DFT results

[HISS] 2H-WS2, H_i, net spin 1 μB at charge 0 and 0 μB at charge -1 (remark: such values missed their lab check): Franck–Condon energy EFC in final charge state 0, from the ground-state geometry of initial charge state -1 = 0.12 eV, mean number of phonons emitted (Huang–Rhys factor) on relaxing in charge state 0 from the charge -1 geometry = 5.9, effective phonon energy at charge 0, 0/-1 configuration coordinate = 20 meV, Franck–Condon energy EFC in final charge state -1, from the ground-state geometry of initial charge state 0 = 0.15 eV, mean number of phonons emitted (Huang–Rhys factor) on relaxing in charge state -1 from the charge 0 geometry = 6.4, effective phonon energy at charge -1, 0/-1 configuration coordinate = 23 meV
[all-electron r2SCAN ΔSCF on r2SCAN+rVV10 geometries] gaseous methyl isocyanide (CNMe), C atom (bonded to 3 H and N), isolated molecule: ΔEB(C 1s) relative to C bound to 4 H in CH4(g) = 2.54 eV
[ωB97M-V/C-PCM//B3LYP-D4] aqueous reaction of HF with Si(NH2)3–NH2 (a molecular model of silicon nitride) to cleave the Si–N linkage, no further explicit waters, etchant at 1 mol/L, associative path (remark: this method missed its lab check; the change with temperature is unreliable; ωB97M-V's Si-N barriers are far below those from measured etch rates): log10 of the pseudo-first-order Eyring rate constant per bond in s⁻¹ at 80 °C and 1 mol/L etchant = 7.6
[r2SCAN on HSE06 geometries] cubic Y2O3, Cu_Y, charge +2, spin 1, on the Y site with 6 O at a mean 2.28 Å, about C1 symmetry, nucleus: O with 1 Cu at 1.89 Å and 3 Y at 2.35 to 2.77 Å, 3.0 Å from the atom with the most spin (remark: a lower, rearranged state exists): ¹⁷O quadrupole coupling constant = -7.65 MHz, N↑ − N↓ in the atom's Voronoi cell = 0.055 electrons
[r2SCAN molecular dynamics] O-modified monolayer MoS2 (5.7 O/nm²), recoil ejection of SO3 from the surface, kick along the outward normal to the group SO3 as a whole with ligands that it shared with its neighbours, which has 1 S-Mo, 1 S-O and 1 O-Mo bonds to the surface and whose S lies 1.18 Å below the highest atom, 1.40 nm² cell at 0 K, one trajectory after a recoil of 3.903 eV (remark: may be off, as the trajectory didn't conserve energy well): displacement of the most displaced slab atom as the departing SO3 clears the surface = 1.07 Å
[r2SCAN+rVV10] ordered Mg0.75Cd0.25Te (P-43m), Ga_Mg, an ordered alloy (remark: this charge state isn't settled): Ga–Te nearest-neighbour bond length for charge 0 = 2.81 Å, Ga dopant offset from the lattice site at q = 0 = 0.01 Å, Ga–Te nearest-neighbour bond length for charge -1 = 2.87 Å, Ga dopant offset from the lattice site at q = -1 = 2.02 Å
[DD-PBE0 on HSE06 geometries] beta-Si3N4, nearest-neighbor C_Si–Hf_Si pair, charge -3, spin 1/2, about C1 symmetry, nucleus: N with 1 C at 1.38 Å, 1 Si at 1.70 Å and 1 Hf at 2.03 Å, 1.38 Å from the atom with the most spin: a_iso(¹⁴N) = -1.82 MHz, nitrogen-14 anisotropic hyperfine parameter (A∥ − a)/2 = 4.85 MHz, CQ(¹⁴N) = 2.15 MHz, N↑ − N↓ in the atom's Voronoi cell = 0.120 electrons
[rev-vdW-DF2 with spin-orbit coupling] AbC/AbC-stacked ZrSSe over PtSe2 (S, Zr and Se planes from the bottom up), sites lettered from the bottom, anions in capitals, strained to a common lattice (remark: not checked against measurements): VBM energy at 0.21 of the way from Γ to K, with the vacuum level above the slab set to zero = -5.674 eV, proportion of the valence-band-edge state localised in layer 1 from the bottom = 90 %, proportion of the valence-band-edge state localised in layer 2 from the bottom = 10 %, vacuum-aligned CBM at M (top-side vacuum reference) = -5.394 eV, contribution of layer 1 from the bottom to the conduction band minimum = 2 %, contribution of layer 2 from the bottom to the conduction band minimum = 98 %
[PBEsol on r2SCAN geometries] Pd at an W site in a-WSi2, mean over sites (remark: not checked against measurements; a learned potential made the glass): energy of substitution with Pd and W chemical potentials taken from the bulk elements = -0.08 eV
[r2SCAN] amorphous indium gallium oxide with an atomic In:Ga ratio of 1:5, O atom (bonded to 1 In and 2 Ga; 2.83 Å from the defect) at an O vacancy with one H 3.2 Å away (charge -1; as H on metal; the missing O was bonded to 3 Ga; the metals nearest to the vacant site are Ga at 1.6 Å, In at 1.8 Å, Ga at 2.1 Å, Ga at 3.1 Å and Ga at 3.4 Å) (remark: such values missed their lab check; a learned potential made the glass; metals trap two of the electrons, and in HSE06 such forms are almost never as stable as charge +1): C_Q(¹⁷O) = -6.11 MHz, quadrupolar asymmetry parameter ηQ = 0.20
[HSE06 ΔSCF on r2SCAN+rVV10 geometries] hydroxylated monoclinic ZrO2(-111) surface (4.5 bridging OH/nm²), surface Zr atom (bonded to 6 O, and to N of the adsorbate; 1.5 Å below the adsorbate-free surface's top heavy atom; one of 2 alike) beside intact adsorbed Sn(NMe2)4, coverage 0.75 per nm² (remark: its lab check passed, but had no case like this; a bond of the surface opens; less sure, as electrons probably drifted into a level that the hole pulls down; less sure for a transition metal in a compound): Zr 3d5/2 relative binding energy (substrate line set to zero) = -0.05 eV
[LAK on r2SCAN geometries] amorphous gallium zinc oxide with an atomic Ga:Zn ratio of 2:1, 48 Ga atoms, defect-free, quenched sample 3 (remark: such values missed their lab check; a learned potential made the glass): absolute gallium-71 quadrupolar coupling C_Q averaged over all gallium atoms = 15.0 MHz, ⁷¹Ga QCC C_Q (mean magnitude over the 37 atoms with oxygen coordination number 4) = 15.0 MHz, ⁷¹Ga QCC C_Q (mean magnitude over the 11 atoms with oxygen coordination number 5) = 15.2 MHz